## iron diantimonide (space group Pnnm, #58)
DFT-r2SCAN results
density: 7.87 g/cm³
energy above competing phases: 74 meV/atom
cohesive energy: 3.18 eV/atom
states at Fermi level: 0.39 per eV per atom
experiment: density = 8.27 g/cm³ (seinajokite, marcasite type)

## Rb2K2BeAs2 (rubidium potassium beryllium arsenide) (space group R-3m, #166)
DFT-r2SCAN results
density: 2.64 g/cm³
energy above competing phases: 1 meV/atom
cohesive energy: 2.37 eV/atom

## InZrS3Cl (space group P21/m)
r2SCAN+rVV10 results
density: 3.94 g/cm³
energy above competing phases: 44 meV/atom
cohesive energy: 4.60 eV/atom

## Y2UO6 (yttrium uranium oxide) (space group P-3m1, #164)
r2SCAN+D4 results
density: 7.44 g/cm³
energy above competing phases: 24 meV/atom

## PbCl2-type barium dibromide
DFT-r2SCAN results
density: 4.76 g/cm³
cohesive energy: 4.11 eV/atom
experiment: density = 4781 kg/m³ (297 K), cohesive energy = 275.8 kcal/mol

## H2SO4 (space group C2/c)
r2SCAN+D4 results
density: 2.20 g/cm³
energy above competing phases: -32 meV/atom

## HgTe2O5 (space group P21/c, #14)
r2SCAN+rVV10 results
density: 6.86 g/cm³
energy above competing phases: 58 meV/atom
cohesive energy: 3.41 eV/atom

## K2TeSe2 (space group Cmc21, #36)
r2SCAN+rVV10 results
density: 3.86 g/cm³
energy above competing phases: -47 meV/atom
cohesive energy: 2.93 eV/atom

## stannous iodide (space group Pmma, #51)
optB86b-vdW results
density: 5.02 g/cm³
energy above competing phases: 20 meV/atom
experiment: SnI2 (C2/m): density = 5.28 g/cm³ (298 K)

## ZnSnN2 (space group Pmc21)
r2SCAN+rVV10 results
density: 6.61 g/cm³
energy above competing phases: -106 meV/atom
cohesive energy: 3.84 eV/atom

## intermetallic SrSn3 (space group R3m, #160)
DFT-r2SCAN results
density: 6.26 g/cm³
cohesive energy: 3.29 eV/atom
states at Fermi level: 0.16 per eV per atom

## La2CI2 (space group P-3m1, #164)
r2SCAN+D4 results
density: 5.63 g/cm³
energy above competing phases: 168 meV/atom

## CsKWO4 (cesium potassium tungsten oxide) (space group Cmcm, #63)
DFT-r2SCAN results
density: 4.55 g/cm³
energy above competing phases: 20 meV/atom
cohesive energy: 5.34 eV/atom

## NbOF3 (space group Cm)
r2SCAN+rVV10 results
density: 4.30 g/cm³
energy above competing phases: 66 meV/atom

## 2H-TaS2 (space group P63/mmc)
r2SCAN+rVV10 results
density: 6.96 g/cm³
cohesive energy: 6.05 eV/atom
experiment: density = 6.86 g/cm³ (hexagonal); TaS2 (phase not stated): cohesive energy = 5.87 eV per atom

## PaB2 (protactinium boride) (space group P6/mmm, #191)
DFT-r2SCAN results
density: 11.69 g/cm³
energy above competing phases: -127 meV/atom
cohesive energy: 6.90 eV/atom
states at Fermi level: 0.47 per eV per atom

## CsBrF4 (space group Immm)
DFT-r2SCAN results
density: 4.07 g/cm³
energy above competing phases: -63 meV/atom
cohesive energy: 2.67 eV/atom

## ordered Mg0.5Zn0.5Cl2 (space group I-4, #82)
rev-vdW-DF2 results
density: 2.47 g/cm³
energy above competing phases: 56 meV/atom

## CsYO2 (cesium yttrium oxide) (space group P63/mmc, #194)
r2SCAN+rVV10 results
density: 5.79 g/cm³
energy above competing phases: -61 meV/atom
cohesive energy: 5.68 eV/atom

## MgRu6P4 (magnesium ruthenium phosphide) (space group P-6m2, #187)
r2SCAN+rVV10 results
density: 8.45 g/cm³
energy above competing phases: -12 meV/atom
cohesive energy: 5.71 eV/atom
states at Fermi level: 0.38 per eV per atom

## YCo3B2 (space group P6/mmm)
DFT-r2SCAN results
density: 7.42 g/cm³
energy above competing phases: 34 meV/atom
cohesive energy: 5.52 eV/atom
states at Fermi level: 0.32 per eV per atom

## BaLiTeF (space group P4/nmm, #129)
r2SCAN+rVV10 results
density: 4.96 g/cm³
energy above competing phases: 49 meV/atom
cohesive energy: 4.42 eV/atom

## Ba2BiSbBr2 (space group P-4m2)
r2SCAN+rVV10 results
density: 6.18 g/cm³
cohesive energy: 3.86 eV/atom
states at Fermi level: 0.04 per eV per atom

## NaSbTeO6 (space group Pnn2, #34)
DFT-r2SCAN results
density: 5.37 g/cm³
energy above competing phases: 73 meV/atom
cohesive energy: 3.94 eV/atom